DFT results

According to r2SCAN, a-Al2O3 with a largely disordered La3Ir overlayer, interfacial oxygen 2 nm⁻² (remark: a learned potential made the glass) has a vacuum WF of the gate electrode with the dielectric removed of 2.783 eV and an unrelaxed interfacial separation energy per unit area of 3.451 J/m2.
According to HSE06 with r²SCAN's spin-orbit shift, the 2D heterostructure GaSe/Sb2Te2Se has a calculated energy gap of Sb2Te2Se of 0.762 eV and a calculated energy gap of GaSe of 2.983 eV.